Computed values

When the gas-phase dissociative electron attachment e⁻ + TiMeF2 → TiF2 + CH3⁻ is calculated with CCSD(T)//ωB97X-D3(BJ) (remark: not checked against measurements), the thermochemical threshold at 0 K is 2.82 eV. We ran DFT (r2SCAN) on an Ca atom inserted into amorphous InGaZnO4 (charge state +2, averaged over cells) (remark: a learned potential made the glass) and found that its Bader charge of Ca at the migration saddle point is 1.53 e, its total magnetic moment at the transition state of migration is 0 μB, its d_min(Ca–X), X = any atom, migration saddle point is 2.12 angstrom and its network deformation energy of the glass in the activated state of the diffusion hop is 3.62 eV. We ran DFT (r2SCAN) on an O atom (bonded to 3 In and 1 Ga; 3.56 Å from the defect) at interstitial H (charge -1; as a hydroxyl; nearest metals Ga at 2.4 Å, In at 2.5 Å, Zn at 2.6 Å, In at 2.7 Å and Zn at 2.7 Å) in amorphous InGaZnO4 (cooled at 270 K/ps) (remark: not checked against measurements; a learned potential made the glass; it may ionize in a larger cell; metals trap two of the electrons, and in HSE06 such forms are almost never as stable as charge +1; includes a lasting rearrangement of the glass; without the cell's charged background, about 0.2 eV higher per unit of positive charge; with the core hole its sign may differ) and found that its O 1s binding energy shift without final-state effects, relative to the O average in the defect-free film is 0.16 eV and its O 1s binding energy shift without final-state effects, relative to the same atom in the absence of the defect is 0.09 eV. When a C atom (in a molecule with no bond to the surface; bonded to 3 H and N; one of 6 alike) of intact adsorbed SiH(NMe2)3 on amorphous SiO2 with 4.1 OH per nm² (coverage 0.69 per nm²) is calculated with r2SCAN+rVV10 (remark: one small patch, and a learned potential made the glass; the surface is metastable, as it has a lower form), the shortest C–H bond length is 1.09 angstrom, the max. C-H bond distance is 1.10 angstrom, the carbon–nitrogen bond length is 1.47 angstrom and the height above the topmost non-hydrogen atom of the adsorbate-free surface is -0.5 angstrom. When the gas-phase dissociative electron attachment e⁻ + Ta(NtBu)(NH2) → Ta(NtBu)⁻ + NH2 is calculated with r2SCAN-D4//ωB97X-D3(BJ) (remark: not checked against measurements), the thermochemical threshold at 0 K is 3.54 eV. We ran PBEsol on r2SCAN geometries on one impact of a neutral 15 eV Ar atom on Si(100)-(2×1):Cl with one Cl per dimer Si atom (incident along the normal, aimed at a point 0.1 Å from the highest Si atom, on a line that passes 0.75 Å from Cl 1.9 Å above the top and 0.10 Å from Si at the top, slab at 0 K, at the moment of the greatest force on the projectile) (remark: not checked against measurements; one trajectory, not a mean) and found that its potential energy change ΔE_pot from the resting slab and far-off projectile is 6.40 eV. We ran r2SCAN-D4//ωB97X-D3(BJ) on the gas-phase dissociative ionization e⁻ + GaF3(SMe2) → GaF2(SMe2) + F⁺ + 2 e⁻ (remark: not checked against measurements) and found that its thermochemical threshold at 0 K is 22.95 eV. When antisite Al on the Sc sublattice in Al2 Sc1 in Fd-3m is calculated with LAK + defect scattering theory (remark: not checked against measurements), the residual resistivity increase per at.% of defects, dilute limit is 16.9 μΩ cm per at.%. When interfacial Mn in a coherent heterostructure of Cu(111) and two h-BN layers (solute on the most compressed Cu site, one per 0.66 nm², 1:1 cell match, 0° rotation, BN strain 0.7% and 0.7%) is calculated with r2SCAN+rVV10 (remark: not checked against measurements; an idealized interface, with no sites tried inside the BN), the solute binding energy relative to a substitutional site in bulk Cu, negative if bound is 0.00 eV. When HfO2 with the monoclinic P21/c structure, Ba acceptors on 3.12% of the cation sublattice, O-site vacancies (1.56%) providing charge compensation (coherent with the (001) plane of the polar phase at -2% biaxial strain, in its own most stable orientation, one SQS supercell (Hf31BaO63)) is calculated with DFT-LDA (remark: not checked against measurements), the minimum pseudocubic lattice parameter is 4.879 angstrom, the median of the three pseudocubic lattice parameters is 5.098 angstrom and the longest pseudocubic lattice constant is 5.298 angstrom. When AlH2 adspecies on the Al termination of CuAl2(001) (theta phase) is calculated with rev-vdW-DF2, the shortest Al-Cu distance (adsorbate Al, surface Cu) is 2.57 angstrom, the minimum Al(ads)-Al(surf) bond distance is 2.71 angstrom, the shortest H-Al distance (adsorbate H, surface Al) is 1.76 angstrom and the longest aluminum-hydrogen bond length in the adsorbate is 1.79 angstrom. When the Ca–Ag pair (neutral atoms, isolated) (lowest electronic state found, classical scattering, repulsive part of the potential, vs. center-of-mass energy) is calculated with scalar-relativistic r2SCAN (remark: not checked against measurements), the σ_MT(E = 100 eV) is 4.06 Å², the σ_MT(E = 300 eV) is 2.49 Å², the σ_MT(E = 1000 eV) is 1.36 Å² and the σ_MT(E = 3000 eV) is 0.683 Å².